{"formula": "OsRuAs4", "sg": "P2/m", "case": "uniaxial [001] strain of -1.5%", "xc": "GGA-PBE", "longest center-to-vertex distance in the As coordination polyhedron [angstrom]": 2.511, "mean transverse strain ε_trans [%]": 0.280}
{"formula": "PtCuAsS2", "sg": "Cmc21", "xc": "r²SCAN", "longest center-to-vertex distance in the As coordination polyhedron [angstrom]": 2.460}
{"formula": "BaGa2As2", "sg": "P21/c", "case": "ε_biax = +2.4% in the (001) plane", "xc": "GGA-PBE", "longest center-to-vertex distance in the As coordination polyhedron [angstrom]": 2.632, "out-of-plane strain ε⊥ for the (001) orientation [%]": -2.317}
{"formula": "In4PAs3", "sg": "Cmm2", "case": "ε_biax = +1.2% in the (100) plane", "xc": "GGA-PBE", "longest center-to-vertex distance in the As coordination polyhedron [angstrom]": 2.697, "out-of-plane strain ε⊥ for the (100) orientation [%]": -0.845}
{"formula": "Au2AsPO8", "sg": "C2", "case": "ε_biax = +1% in the (001) plane", "xc": "GGA-PBE", "longest center-to-vertex distance in the As coordination polyhedron [angstrom]": 1.737, "out-of-plane strain ε⊥ for the (001) orientation [%]": -0.868}
{"formula": "In2GaAs2Sb", "sg": "Imm2", "case": "-0.75% biaxial strain in the (001) plane", "xc": "GGA-PBE", "longest center-to-vertex distance in the As coordination polyhedron [angstrom]": 2.681, "out-of-plane strain ε⊥ for the (001) orientation [%]": 0.726}
{"formula": "Zn2Ge2AsP3", "sg": "C2", "case": "under an applied pressure of 1.5 GPa", "xc": "r²SCAN", "longest center-to-vertex distance in the As coordination polyhedron [angstrom]": 2.428, "ΔV/V0 [%]": -1.766}
{"formula": "InGaAs2", "sg": "Cm", "case": "+2.4% uniaxial strain along [100]", "xc": "GGA-PBE", "longest center-to-vertex distance in the As coordination polyhedron [angstrom]": 2.721, "mean transverse strain ε_trans [%]": -0.573}